{"formula": "amorphous InGaZnO₄", "case": "O atom (bonded to 3 In and 1 Ga; 2.63 Å from the defect) at interstitial H (charge -1; as H on metal; nearest metals Ga at 1.6 Å, Ga at 2.6 Å, In at 2.7 Å, Zn at 2.9 Å and Ga at 3.0 Å)", "xc": "r²SCAN", "remark": "such values missed their lab check; a learned potential made the glass; usually not the lowest form at this charge", "C_Q (e²qQ/h) of ¹⁷O [MHz]": -2.38, "EFG tensor asymmetry": 0.48}